First-principles data

full matrix elements in PBEsol, on HSE06's bands run on trigonal CaZn2As2 [P-3m1, trigonal] finished: μ_n computed using full matrix elements = 210 cm² V⁻¹ s⁻¹
r²SCAN run on tetragonal CaPd8 [I4/mmm, tetragonal] finished: crystal density = 10.38 g/cc, E_hull (compound itself excluded from the hull) = 35 meV per atom, energy of cohesion = 4.09 eV per atom, total DOS at the Fermi energy = 1.26 per eV per atom
derived from AMSET without the carriers' screening of phonons (r2SCAN's bands fitted to HSE06's, with spin-orbit coupling), and from the phonons' Boltzmann equation (r2SCAN) run on rhombohedral ZnAlAsSe [R3m, rhombohedral] finished: dimensionless figure of merit at 900 K, optimized over hole concentration, with the phonon thermal conductivity scaled from 300 K = 0.273
r²SCAN run on trigonal strontium magnesium tantalate [P-3m1, trigonal] finished: static dielectric constant κ = 42 [expt.: static permittivity = 22 (perovskite, ceramic, at 7 GHz)]